First-principles data

At the r2SCAN+rVV10 level, a surface Ru atom (bonded to 9 Ru, and to O and C of the adsorbate; level with the adsorbate-free surface's top heavy atom) beside reacted RuCpEt(CO)2 (split into C8H10ORu (on Ru) and CO (on Ru)) on bare Ru(0001) (coverage 0.99 per nm²) (remark: other products may be lower) shows a lower end of the Ru–Ru bond-length range of 2.58 Å, a maximum Ru–Ru bond length of 2.75 Å, a Ru–O bond length to the adsorbate of 2.32 Å and a Ru–C bond length to the adsorbate of 2.61 Å.